{"compound": "Ta2IrCo5", "space_group": "Amm2", "method": "GGA-PBEsol", "electronic density of states near the Fermi level (within about 0.2 eV) [states/eV per atom]": 0.865, "polycrystalline shear modulus in the Voigt-Reuss-Hill approximation [GPa]": 141.9, "polycrystalline Young's modulus (Hill) [GPa]": 365.4, "Poisson's ratio (Voigt–Reuss–Hill average)": 0.288, "polycrystalline longitudinal elastic wave velocity vl [km/s]": 5.733, "S-wave velocity of the polycrystalline material [km/s]": 3.130}
{"compound": "Ti2AgAl3", "space_group": "Cmmm", "system": "ε_biax = +1.5% in the (010) plane", "method": "GGA-PBEsol", "electronic density of states near the Fermi level (within about 0.2 eV) [states/eV per atom]": 0.514, "E_strain [meV per atom]": 4.502, "average in-plane normal stress (+ tensile, − compressive) [GPa]": 2.921}
{"compound": "ruthenium monoboride", "space_group": "Immm", "method": "WC", "electronic density of states near the Fermi level (within about 0.2 eV) [states/eV per atom]": 0.307, "average electron speed at the Fermi level [10⁵ m/s]": 6.239}
{"compound": "HfGe", "space_group": "Cmcm", "method": "MS2", "electronic density of states near the Fermi level (within about 0.2 eV) [states/eV per atom]": 0.294, "structural energy difference relative to the Fm-3m form [meV per atom]": -96.40}